Ca3Zn (Cmcm) by GGA-PBEsol -> electronic DOS in a window of about ±0.4 eV centered on the Fermi energy 1.090 states/eV per atom
6H-BaRuO3 (P63/mmc), As substituting for O (site 1 of 2), 1 in 18 by OFR2 -> electronic DOS in a window of about ±0.4 eV centered on the Fermi energy 0.666 states/eV per atom
Zr3IrRhAuZn3 (P3), Fe substituting for Ir, 1 in 6 by N12 -> electronic DOS in a window of about ±0.4 eV centered on the Fermi energy 0.643 states/eV per atom
Ba2O18Ru7 (P-1), Au_Ru (site 4 of 4), sublattice concentration 1/7 by EV93 -> electronic DOS in a window of about ±0.4 eV centered on the Fermi energy 0.627 states/eV per atom, DOS spin polarization near E_F -1.14 %, total magnetic moment per cell 0.547 μB, highest spin magnetic moment among all atomic sites 1.216 μB